First-principles data

Within DD-RSH-CAM, the P interstitial (P$_{\mathrm{i}}$) in wurtzite beryllia (P6$_{3}$mc) (remark: this charge state isn't settled) is found to have a shortest P–O separation, defect charge +5 of 1.52 Å, a shortest P–O separation, defect charge +1 of 1.64 Å, a shortest P–O separation, defect charge 0 of 1.57 Å and a shortest P–O separation, defect charge -1 of 1.61 Å. Within ωB97X-D3(BJ), the gas-phase reaction C6H5NH2 + Si(O)(OSiH3)2 → Si(OH)(OSiH3)2(NHC6H5) (second reactant: a molecular model of a silanone, which is an Si=O; surface modeled: silica) is found to have a length of the reacting H–N bond in the first reactant of 1.01 Å and a MBO(H–N) for the reacting bond in the first reactant of 0.98. Within r2SCAN+rVV10, a free-standing (001) film of 6 cation layers cut from monoclinic (P21/c) HfO2 (2×1 cell, bare, doped with 1 Al for Hf and 1 interstitial H per 53 Å² cell, dopants in the outermost cation layer) (remark: not checked against measurements; the k-mesh can miss a band edge) is found to have an ionization energy (IE) on the side nearer the dopant atoms of 7.34 eV, an ionization energy at the surface far from the dopants of 7.41 eV, an electron affinity of the surface near the dopants of 3.15 eV, a surface electron affinity on the side of the slab furthest from the dopant atoms of 3.22 eV and a calculated E$_{gap}$ (counting any surface states) of 4.19 eV. the reaction MoCl$_{5}$(g) + 5/2 H$_{2}$O(g) → Mo(s) + 5/4 O$_{2}$(g) + 5 HCl(g) was studied in ωB97M-V with measured sublimation enthalpies (remark: this method missed its lab check), where its change in enthalpy on reaction, ΔH, at 298 K equals 5.07 eV. the HCOO/W(110) adsorption system was studied in rev-vdW-DF2, where its sum of net atomic Bader charges over the adsorbate equals -1.55 e, its adsorption-induced work function change at a coverage of one adsorbate per 1.14 nm² equals -0.10 eV and its wavenumber of the stiffest harmonic adsorbate mode equals 2952 cm⁻¹. The band of the bend of GeH bonded to three Ge (8 modes per cell) on Ge(100)-(2×1) with coadsorbed SH and H (one pair per dimer, all SH along one edge of the dimer row) (cell area 1.3 nm²) was studied in rev-vdW-DF2 (remark: not checked against measurements), where its out-of-plane IR intensity per cell equals 1.0 km/mol. The reaction Si-O + HF → Si-F + H-O of one molecule with one Si-O bond in Si$_{28}$B$_{6}$P$_{4}$O$_{75}$ glass (a borophosphosilicate with Si, B and P in the atomic proportions 14:3:2) (at a typical Si–O–Si linkage of 137°, breaking bond 1.61 Å, target Si bonded to 4 O, leaving O to 2 Si) was studied in r2SCAN+rVV10 (remark: barely checked against measurements; the glass is a bond-switching model; probably about 0.2 eV too low, to judge by coupled cluster on molecules; the highest of 2 saddles), where its energy of the transition state with respect to the separated reactants (free molecule and glass) equals 0.84 eV and its transition-state energy above the molecule's lowest state beside the bond equals 1.14 eV. a 5-atom W cluster on bare TiN(100) (unreacted with the surface) was studied in r2SCAN+rVV10 (remark: this method missed its lab check; the program warned about an electronic state), where its energy of the heaped or upright form less the flat-lying form equals -0.76 eV. the elementary step *NiF → *Ni + *F on the Si-terminated (111) surface of NiSi$_{2}$ was studied in RPBE//rev-vdW-DF2 (remark: the saddle is mainly another motion than the bond's breaking), where its forward barrier E$_{a}$,fwd, referenced to the adsorbed reactant equals 0.02 eV. Within CCSD(T)//ωB97X-D3(BJ), NH⁻ formation by electron attachment to gas-phase HNSi with loss of a neutral silicon atom (parent molecule: iminosilylene) (remark: not checked against measurements) is found to have a reaction threshold energy from thermochemistry at 0 K of 6.18 eV. a rearranged form of amorphous Si3N4 with F and NH, after replacing 1.7 N per nm² by 3 F each (1.16 nm² surface cell) was studied in rev-vdW-DF2//r2SCAN+rVV10 (remark: a rebuilt layer, which a real surface needn't reach; one patch of a glass that a learned potential made), where its change in vacuum level on surface modification, aligned to the potential in the slab interior equals 0.01 eV. Within transition-state theory on r2SCAN-D4//PBE0-D3(BJ), the gas-phase reaction SiH3(tBu) → SiH2 + isobutane (remark: not checked against measurements) is found to have a log10 of the HPL rate constant k∞ in s⁻¹ at 200 °C of -15.5, a log10 of the HPL rate constant k∞ in s⁻¹ at 300 °C of -10.3 and a log10 of the HPL rate constant k∞ in s⁻¹ at 400 °C of -6.7. Within ωB97M-V//r2SCAN+rVV10, the reaction O-SiMe3* + Al2Me6 → O-Al2Me5* + SiMe4 (inhibitor's displacement; following O-H* + SiMe3(NMe2) → O-SiMe3* + HNMe2; the grafted Si is bonded to one O of the surface) on hydroxylated α-cristobalite SiO$_{2}$(101) with 4.9 single silanols per nm² (1.63 nm² surface cell) (remark: not checked against measurements; a higher saddle may lie on the way) is found to have a forward reaction barrier from the adsorbed state of 2.11 eV, a relative energy of the transition state (zero = separated reactants) of 1.26 eV, a reverse reaction barrier relative to the adsorbed product state of 2.29 eV and an energetic span δE, max(E$_{j}$ − E$_{i}$) with state j after state i, desorption included of 2.11 eV. AlH3(N(CH3)3) adsorbed on Ru(0001) was studied in optB88-vdW//rev-vdW-DF2 (remark: the same calculation in rev-vdW-DF2 missed its lab check on binding energies), where its Gibbs free energy change on adsorption (harmonic) at 200 °C and 10 Pa equals -2.62 eV, its Gibbs free energy change on adsorption (harmonic) at 300 °C and 10 Pa equals -2.35 eV and its Gibbs free energy change on adsorption (harmonic) at 400 °C and 10 Pa equals -2.08 eV. Within optB88-vdW//rev-vdW-DF2, CH$_{3}$CH(O)CH$_{2}$NCH$_{2}$_ad → CH$_{3}$CH(O)CH$_{2}$NCH_ad + H_ad on δ-Ni$_{2}$Si (100) (Ni-terminated, axes b < a < c) (remark: the same calculation in rev-vdW-DF2 missed its lab check) is found to have a forward barrier E$_{a}$,fwd, referenced to the adsorbed reactant of 0.57 eV. Within HISS, Cl occupying the oxygen site in amorphous 2:3:1 In-Ga-Zn oxide (E$_{F}$ at CBM, vs. ½Cl$_{2}$ and ½O$_{2}$, original O-site coordination: 1 Ga (1.83 Å) + 2 In (2.01, 2.33 Å)) (remark: a learned potential made the glass; not checked against measurements; one site in one model; the ion has left its site, so it's more like an interstitial near a neutral vacancy) is found to have a formation energy in charge state -1 of 2.43 eV. The reaction N(g) → N(surface) on copper (111) surface, bare before adsorption, with 6.1 × 10¹⁴ N atoms/cm² adsorbed (0.66 nm² surface cell) was studied in r2SCAN+rVV10 (remark: this method missed its lab check; a rebuilt layer, which a real surface needn't reach), where its cumulative average reaction energy up to this coverage, starting from zero equals -3.78 eV. Within r2SCAN meta-GGA, an O atom (bonded to 1 In, 1 Ga and 2 Zn; 2.74 Å from the defect) at an O vacancy holding one H (charge +1; as H on metal; the missing O was bonded to 2 Ga and 1 Zn; nearest metals Ga at 1.8 Å, Ga at 2.0 Å, Zn at 2.7 Å, Zn at 2.9 Å and Zn at 3.2 Å) in melt-quenched amorphous InGaZnO$_{4}$ (quench rate 3 K/ps) (remark: such values missed their lab check; a learned potential made the glass; the sign means little, as η is near 1) is found to have a C_Q(¹⁷O) of 2.53 MHz and an asymmetry parameter η of the electric field gradient tensor of 0.94. the gas-phase reaction WF6 + SiH(NH2)3 → WHF5 + SiF(NH2)3 (second reactant: a molecular model of a hydride on nitride; surface modeled: silicon nitride) was studied in transition-state theory with Eckart tunneling on ωB97M-V//ωB97X-D3(BJ) (remark: not checked against measurements; part of the path wasn't followed, so the barrier may be higher), where its log₁₀[k$_{∞}$(100 °C)/(cm³ molec⁻¹ s⁻¹)] equals -22.2, its log₁₀[k$_{∞}$(200 °C)/(cm³ molec⁻¹ s⁻¹)] equals -20.6, its log₁₀[k$_{∞}$(300 °C)/(cm³ molec⁻¹ s⁻¹)] equals -19.6 and its log₁₀[k$_{∞}$(400 °C)/(cm³ molec⁻¹ s⁻¹)] equals -18.9. formation of cyclo[C(CH$_{2}$CH$_{3}$)CH$_{2}$CH$_{2}$CHCH]* and H* from cyclo[C(CH$_{2}$CH$_{3}$)CH$_{2}$CH$_{2}$CH$_{2}$CH]* on the Rh(111) facet was studied in rev-vdW-DF2 (remark: this method missed its lab check), where its forward barrier E$_{a}$,fwd, referenced to the adsorbed reactant equals 0.31 eV and its transition-state energy relative to the gas-phase reactant equals -1.12 eV. Ba on Hf's site in monoclinic HfO2 (P21/c) (net spin 1 μB at charge -1 and 0 μB at charge -2) was studied in HISS (remark: one charge is never the lowest (negative U); this method missed its lab check), where its (-/2-) double acceptor level above the valence band equals 2.00 eV and its (-/2-) double acceptor level below the conduction band equals 4.58 eV. Within r2SCAN+rVV10, polar Pca2₁ ZrO$_{2}$ containing Mg on 3.12% of cation sites together with compensating O-site vacancies on 1.56% of O sites ((111) film, +2% epitaxial strain, one Zr$_{31}$MgO$_{63}$ SQS supercell) (remark: not checked against measurements) is found to have an a-axis length of 5.311 Å, a unit-cell parameter b of 5.103 Å and a c of 5.121 Å. gaseous NHBr (name: bromohydridonitrogen) was studied in CCSD(T)//ωB97X-D3(BJ) (remark: not checked against measurements; a ground state's spin is unsure), where its adiabatic ionisation potential (AIP) equals 10.21 eV. Within HSE06 (partly with r2SCAN force constants) + T-matrix and Boltzmann transport, Ce on C's site in C (Fd-3m) (charge +2, no free-carrier scattering, 1e20 defects/cm³) (remark: the same calculation in r2SCAN missed its lab check on dopants that give free carriers; from a small supercell, whose images affect the defect strongly) is found to have a phonon thermal conductivity k$_{ph}$ at 300 K for a Casimir length of 20 nm of 59.0 W m-1 K-1, a phonon thermal conductivity k$_{ph}$ at 300 K for a Casimir length of 100 nm of 144 W m-1 K-1 and a phonon thermal conductivity k$_{ph}$ at 300 K for a Casimir length of 1000 nm of 241 W m-1 K-1. CH$_{3}$C(CH)N adsorbed on the Co/Si-terminated CoSi(100) surface was studied in rev-vdW-DF2 (remark: this method missed its lab check), where its formation energy w.r.t. CH$_{4}$(g) + NH$_{3}$(g) + H$_{2}$(g) equals 2.87 eV. An O atom (bonded to C, and to Al of the surface) of intact adsorbed acetic acid on bare (110) face of NiAl (areal coverage of 1.08 per square nanometer) was studied in r2SCAN on r2SCAN+rVV10 geometries (remark: at best metastable, as a reacted form is lower), where its Q$_{Bader}$ of O (ground state) equals -1.36 e, its O Bader charge (core-hole state, incl. hole charge) equals -0.82 e and its Bader electrons gained by the adsorbate upon core-hole creation (overestimates the charge transfer) equals 0.61. the aqueous conversion of [TiO(SO4)(H2O)4] (distorted octahedral, singlet, ligand bound by 1 sulfuryl O) to [Ti(SO4)(OH)2(H2O)3] (octahedral, singlet, ligand bound by 1 sulfuryl O) (balanced by liquid water; ligand, in any protonation state: sulfate) was studied in r2SCAN-D4/SMD//B3LYP-D4 with no outer waters (remark: not checked against measurements), where its ΔG° at 25 °C equals -11.2 kJ/mol. The complex formed by an As atom occupying a Si lattice site and a Mg atom occupying a Si lattice site (As$_{\mathrm{Si}}$–Mg$_{\mathrm{Si}}$) in 4H-carborundum (4H structure, net charge +1, Cs-symmetric geometry) was studied in r2SCAN meta-GGA, where its average Mg–C bond length over 4 bonds to the defect Mg equals 2.097 Å and its total magnetic moment (spin contribution) equals 2 μB. the gas-phase protolysis Ir(acac)(CO)2 + HN(CH3)2 → Ir(N(CH3)2)(CO)2 + Hacac (Hacac: acetylacetone (enol), acac: acetylacetonate) was studied in ωB97X-D3(BJ), where its new Ir–N bond length in the first product equals 1.91 Å, its Mayer bond order (MBO) of the newly formed Ir–N bond in the first product equals 1.10, its q_Ir (Hirshfeld, product 1) equals 0.06 e, its H-O bond length in the second product (bond formed by the reaction) equals 1.01 Å and its second-product Mayer bond order for the newly created H–O bond equals 0.86. interstitial O$_{2}$ in a-InGaZnO with In:Ga:Zn = 4:2:3 (at a site beside a void where it rests at charge -1 as a superoxide ion, with O bonded to Zn at 2.10 Å, Zn at 2.17 Å, and O bonded to Zn at 2.05 Å, Zn at 2.48 Å) was studied in r2SCAN meta-GGA (remark: a learned potential made the glass; not checked against measurements, and a related check on crystals missed; one site in one model; includes a lasting rearrangement of the glass; in a larger cell the conduction band may take its electrons), where its (-/2-) double acceptor level below the conduction band equals 0.10 eV. Within r2SCAN meta-GGA, wurtzite AlN with Ca on 8.33% of the cation sites and Hf on 8.33% of the cation sites ((0001) film at +3% biaxial strain, one quasi-random Al40Ca4Hf4N48 cell, single domain) (remark: the same calculation in r2SCAN+rVV10 missed its lab check) is found to have a clamped-film piezoelectric coefficient d$_{33}$,f along the film normal of 11.09 pm/V. A substitutional Sc atom (Sc$_{\mathrm{Co}}$) in hcp cobalt metal (P6$_{3}$/mmc) was studied in RPBE (remark: this method missed its lab check), where its relaxation volume equals 8.2 Å3, its biaxial strain coefficient of the formation energy, (001) plane, tensile strain positive equals -121 meV/% and its slope of defect formation energy vs. axial tensile strain, uniaxial stress in the [100] direction equals -34 meV/%.